Computed values

Compound  Case  Theory  Remark  Result
bare W(110)  surface W atom (bonded to 10 W, and to O of the adsorbate; level with the adsorbate-free surface's top heavy atom; one of 2 alike) beside intact adsorbed acetone, coverage 0.88 per nm²  PBEsol ΔSCF on r2SCAN+rVV10 geometries  its lab check passed, but had no case like this  W 4f7/2 core-level binding energy relative to E_F (calibrated against one experimental peak) 31.35 eV; W 4f7/2 binding energy shift relative to the substrate peak -0.04 eV
pristine RuAl (110) facet  W atom (in Cl3W; bonded to 3 Cl, and to 2 Ru and 2 Al of the surface) of reacted WCl5 (split into Cl3W (on Al and Ru) and 2 × Cl (on Al and Ru)), coverage = 1.00/nm2  r2SCAN ΔSCF on r2SCAN+rVV10 geometries  its lab check passed, but had no case like this; its calibration, in a metal, may not carry over; other products may be lower; less sure for a transition metal in a compound  W 4f7/2 core-level binding energy relative to E_F (calibrated against one experimental peak) 32.60 eV
amorphous HfO2 between W(110) electrodes  W atom (bonded to 1 O at 2.18 Å and 8 W at 2.66 to 3.21 Å; in the electrode's outer plane) in a stack  PBEsol ΔSCF on r2SCAN geometries  atoms' shifts narrowly missed their lab check; one small model of the interface; the stack has a lower, rebuilt form  W 4f7/2 core-level binding energy referenced to E_F and calibrated against one experimental peak 31.30 eV; W 4f core-level shift (CLS) with respect to the mean line inside the electrode 0.17 eV; W 4f core-level shift in the initial-state approximation, referenced to the mean line inside the electrode 0.36 eV; final-state (screening) contribution to the W 4f binding-energy shift, referenced to the electrode-interior average -0.19 eV
α-cristobalite SiO2(101) surface with 4.9 single silanol groups per nm²  W atom (bonded to O and 4 F, and to O of the surface) of intact adsorbed WOF4, coverage = 0.61/nm2  HSE06 ΔSCF on r2SCAN+rVV10 geometries  its lab check passed, but had no case like this; its calibration, in a metal, may not carry over; less sure, as electrons probably drifted into a level that the hole pulls down; functionals disagree widely; less sure for a transition metal in a compound  BE(W 4f7/2) relative to E_vac of the surface prior to adsorption (single-line experimental calibration) 44.11 eV
bare MgO(100)  W atom (bonded to 6 C, and to Mg of the surface) of intact adsorbed W(CO)6, coverage 0.71 per nm²  HSE06 ΔSCF on r2SCAN+rVV10 geometries  its lab check passed, but had no case like this; its calibration, in a metal, may not carry over; less sure for a transition metal in a compound  BE(W 4f7/2) relative to E_vac of the surface prior to adsorption (single-line experimental calibration) 35.94 eV
Si(100)-p(2×2) (clean, buckled dimers)  W atom (in Cl2OW; bonded to O and 2 Cl, and to Si of the surface) of reacted WOCl4 (split into Cl2OW (on Si) and 2 × Cl (on Si)), coverage = 0.85/nm2  HSE06 ΔSCF on r2SCAN+rVV10 geometries  its lab check passed, but had no case like this; its calibration, in a metal, may not carry over; other products may be lower; less sure, as electrons probably drifted into a level that the hole pulls down; less sure for a transition metal in a compound  BE(W 4f7/2) relative to E_vac of the surface prior to adsorption (single-line experimental calibration) 38.08 eV
amorphous Al2O3 with 7.2 F per nm²  W atom (bonded to 6 F, and to O of the surface) of intact adsorbed WF6, coverage 0.90 per nm²  HSE06 ΔSCF on r2SCAN+rVV10 geometries  its lab check passed, but had no case like this; one small patch, and a learned potential made the glass; the surface is metastable, as it has a lower form; its calibration, in a metal, may not carry over; a bond of the surface opens; less sure, as electrons probably drifted into a level that the hole pulls down; functionals disagree widely; less sure for a transition metal in a compound  BE(W 4f7/2) relative to E_vac of the surface prior to adsorption (single-line experimental calibration) 45.43 eV
orthorhombic Hf0.5Zr0.5O2 capacitor with W(001) electrodes  W atom (bonded to 1 O at 2.04 Å and 8 W at 2.60 to 3.27 Å; in the electrode's outer plane that the polarization points towards) in a stack  LAK ΔSCF on r2SCAN geometries  atoms' shifts narrowly missed their lab check; one small model of the interface  W 4f7/2 core-level binding energy referenced to E_F and calibrated against one experimental peak 31.33 eV; W 4f core-level shift (CLS) with respect to the mean line inside the electrode 0.32 eV
gaseous bis(tert-butylimido)bis(dimethylamido)tungsten (W(NtBu)2(NMe2)2)  W atom (bonded to 4 N), molecule in isolation  RPBE ΔSCF on r2SCAN+rVV10 geometries  its lab check passed, but lacked some of these elements; its calibration, in a metal, may not carry over; less sure for a transition metal in a compound  W 4f7/2 core ionization energy (vacuum-level reference, calibrated using one measured peak) 37.86 eV
a-HfO2 on monolayer WS2  mean line of the regular W atoms inside the monolayer WS2 in a stack  HSE06 ΔSCF on HSE06+D3(BJ) geometries  one small model of the interface  core-level W 4f7/2 binding energy (from the valence band maximum of monolayer WS2, calibrated to one measured line) 31.69 eV